Calculated properties

α-Al2O3 (R-3c), C on O's site next to Mg on Al's site, charge 0, spin 1/2, about C1 symmetry, nucleus: Mg with 5 O at 1.94 to 2.17 Å, part of the defect, 2.44 Å from the atom with the most spin
functional: HSE06
remark: the isotropic part lacks core polarization
principal ²⁵Mg hyperfine value (smallest in size): -0.96 MHz
principal ²⁵Mg hyperfine value (middle in size): -0.98 MHz
principal ²⁵Mg hyperfine value (largest in size): -3.86 MHz

MgO (Fm-3m), N on O's site next to interstitial H, charge +1, spin 1/2, about Cs symmetry, nucleus: Mg with 1 H at 1.94 Å, 5 O at 1.96 to 2.14 Å and 1 N at 2.29 Å, 2.29 Å from the atom with the most spin, mean of 2 alike
functional: HSE06
remark: the isotropic part lacks core polarization
principal ²⁵Mg hyperfine value (smallest in size): 1.39 MHz
principal ²⁵Mg hyperfine value (middle in size): 3.27 MHz
principal ²⁵Mg hyperfine value (largest in size): 3.29 MHz

4H-carborundum, Mg_Si–C_i center, 4H polytype, charge -1, spin 1/2, on the quasi-cubic site of Si, about Cs symmetry, nucleus: Mg with 5 C at 2.05 to 2.22 Å, part of the defect, 2.22 Å from the atom with the most spin
functional: HSE06
remark: the isotropic part lacks core polarization
principal ²⁵Mg hyperfine value (smallest in size): 0.77 MHz
principal ²⁵Mg hyperfine value (middle in size): 0.86 MHz
principal ²⁵Mg hyperfine value (largest in size): 1.11 MHz

monoclinic zirconium(IV) oxide (P21/c), Mg_Zr–Nb_Zr center, charge -2, spin 1/2, about C1 symmetry, nucleus: Mg with 6 O at 2.04 to 2.28 Å, part of the defect, 3.16 Å from the atom with the most spin
functional: HSE06
remark: the isotropic part lacks core polarization
principal ²⁵Mg hyperfine value (smallest in size): -1.31 MHz
principal ²⁵Mg hyperfine value (middle in size): -1.32 MHz
principal ²⁵Mg hyperfine value (largest in size): -1.79 MHz